Calculated properties

- wurtzite-structure GaN containing 8.33 at.% magnesium and 8.33 at.% zirconium relative to total cations, (0001) layer, -2% biaxial strain, one quasi-random Ga40Mg4Zr4N48 structure, lowest polarization-inversion path found with no constraint on the path, 48 formula units: HSE06 on r2SCAN+rVV10 geometries theoretical band gap (at the transition state) 3.11 eV
- a shorted capacitor of polar (Pca21) HfO2 (111) between Re(0001) electrodes, 6 cation planes thick, hcp Re strained to fit the film, abrupt single-domain model, polarization counted from cubic fluorite: r2SCAN+rVV10 (remark: this method missed its lab check; includes any change in the interface's bonding) electron barrier with polarization pointing away from the electrode minus that with it pointing toward the electrode -0.19 eV, effective electrode screening length (λ_eff) -0.025 Å
- rutile GeO2 (P4_2/mnm), germanium-site copper, net magnetization 3 μB (q = 0), 2 μB (q = -1): HISS mass-weighted atomic displacement between the relaxed 0 and -1 charge states 2.36 amu^½ Å, largest atomic displacement between the 0 and -1 charge states 0.19 Å
- wurtzite ZnS alloyed with Mg at 33.3% of the cation sites, no applied stress, one SQS realization with cell contents Zn32Mg16S48: HSE06 (remark: not checked against measurements) open-circuit longitudinal sound velocity along the c axis 6.05 km s⁻¹
- amorphous In-Ga-O with In:Ga = 1:2, Ga atom (neighbours O at 1.87, 1.88, 1.91 and 1.98 Å; H at 1.80 Å; nearest metal In at 3.05 Å; 1.8 Å from the defect) at interstitial H (charge -1; as H on metal; nearest metals Ga at 1.8 Å, In at 2.1 Å, In at 2.4 Å, In at 3.3 Å and Ga at 3.5 Å): LAK ΔSCF on r2SCAN geometries (remark: not checked against measurements; a learned potential made the glass; usually not the lowest form at this charge; includes a lasting rearrangement of the glass; without the cell's charged background, about 0.2 eV higher per unit of positive charge) Ga 2p BE shift vs. mean Ga BE of the defect-free film -0.43 eV
- AlN2Ti (I4_1/amd), titanium-site palladium, ordered alloy: optB86b-vdW on r2SCAN geometries (remark: not checked against measurements) solution energy of Pd relative to bulk Pd and bulk Ti 6.09 eV
- bare TiN(100) surface, Cl atom (in AlCl2; bonded to Al, and to Ti of the surface; one of 2 alike) of the adsorbed product of the step AlCl3 → AlCl2* + Cl*, surface coverage 0.86 nm⁻²: RPBE ΔSCF on r2SCAN+rVV10 geometries (remark: its lab check passed, but had no case like this; the product may have lower forms) Cl 2p3/2 binding energy (referenced to the Fermi level, calibrated to one measured line) 199.43 eV
- clean anatase TiO2(101), surface Ti atom (bonded to 5 O, and to F of the adsorbate; 0.7 Å below the adsorbate-free surface's top heavy atom) beside intact adsorbed XeF2, surface coverage 0.86 nm⁻²: PBEsol ΔSCF on r2SCAN+rVV10 geometries (remark: its lab check passed, but had no case like this; at best metastable, as a reacted form is lower; less sure for a transition metal in a compound) ΔEB(Ti 2p3/2) relative to the substrate line 0.07 eV
- single Sn adatom on clean α-Al2O3(0001): r2SCAN+rVV10 nearest-neighbour distance to O at the saddle point for the most facile hop 2.36 Å, adatom height at the transition state of the easiest hop, relative to the clean surface's outermost atom 1.96 Å, net atomic charge from Bader analysis at the saddle of the easiest hop 0.17 e, size of the adatom's Hirshfeld spin moment at the activated state of the easiest hop 0.00 μ_B
- GaN(10-10) passivated with a single OH on every outermost Ga and a single H on every outermost N, etch step *Ga + *OH + HF(g) + NH3(g) → *Ga-F + H2O(g) + NH3(g) (HF turning OH into H2O, with NH3 as the proton's relay), 0.99 nm² surface cell: rev-vdW-DF2//r2SCAN+rVV10 (remark: not checked against measurements; a higher saddle may lie on the way; the saddle covers only a later part of the step; the saddle covers only part of the step) reverse activation barrier with respect to the adsorbed final state 0.15 eV
- F-43m GaP host with tin incorporated at 3.12% of the gallium lattice positions (7.7×10²⁰ cm⁻³), neutral dopants on a regular lattice, r2SCAN cell of the dopant-free crystal, SOC off: r2SCAN (remark: not checked against measurements) rigid-band Fermi level above the CBM of the pristine host at the same electron density 0.215 eV, density of states at the Fermi energy for a rigid-band model of the pristine host with equal electron density 6.6e+21 per eV per cm³
- gaseous Al(AsH3), name: (arsine)aluminium: G0W0@ωB97X-D3(BJ)//ωB97X-D3(BJ) (remark: not checked against measurements) EB of occupied level 1 (numbered from the HOMO, degenerate levels grouped) 5.6 eV, EB of occupied level 2 (numbered from the HOMO, degenerate levels grouped) 8.5 eV, EB of occupied level 3 (numbered from the HOMO, degenerate levels grouped) 9.0 eV, EB of occupied level 4 (numbered from the HOMO, degenerate levels grouped) 12.1 eV, EB of occupied level 5 (numbered from the HOMO, degenerate levels grouped) 12.5 eV, EB of occupied level 6 (numbered from the HOMO, degenerate levels grouped) 13.5 eV
- amorphous phase of In-Ga-Zn-O with 2:3:1 cation stoichiometry, H atom (neighbours Ga at 1.57 Å (which has 3 O); nearest O at 2.49 and 2.64 Å) at an O vacancy with one H 6.0 Å away (charge 0; as H on metal; the missing O was bonded to 1 In and 2 Ga; the metals nearest to the vacant site are In at 2.0 Å, Zn at 2.2 Å, Ga at 2.5 Å, Ga at 3.0 Å and In at 3.1 Å): r2SCAN (remark: not checked against measurements; a learned potential made the glass; this form is never the stable one in HSE06) ¹H isotropic hyperfine coupling constant 5.1 MHz, smallest-magnitude principal value of the ¹H hyperfine tensor 4.3 MHz, A_mid(¹H) (hyperfine principal value of intermediate magnitude) 4.6 MHz, principal value of A(¹H) with the largest magnitude 6.5 MHz
- polar orthorhombic Hf0.5Zr0.5O2(001) thin film (space group Pca2_1) with silicon-terminated CoSi2(001) top and bottom electrodes shorted together, 8 cation planes thick, ordered alloy, fluorite-type CoSi2 strained to fit the film, abrupt single-domain model, polarization counted from cubic fluorite, with 1/2 H added for each outermost cation at its top interface, polarized toward the top interface: PBEsol on r2SCAN+rVV10 geometries (remark: not checked against measurements; the electrode is strained by up to 5.1%; includes any change in the interface's reconstruction) energy of H addition to the stoichiometric interface, relative to H2 at 0 K, uncorrected 0.35 eV per H added
- C-type O3Sc2, complex formed by a vacancy on the oxygen sublattice and oxygen-site fluorine, charge -3, atom: O with 4 Sc at 2.04 to 2.41 Å, 5.5 Å from the defect: r2SCAN ΔSCF (remark: such values missed their lab check) O 1s core-level binding energy shift from the defect-free crystal -0.93 eV, O 1s initial-state CLS vs. defect-free bulk -0.79 eV, final-state contribution to the O 1s core-level shift relative to the perfect crystal -0.14 eV
- Ti2N (P42/mnm), interstitial Fe: PBEsol on r2SCAN geometries (remark: not checked against measurements) dissolution energy of Fe, referenced to bulk Fe 3.13 eV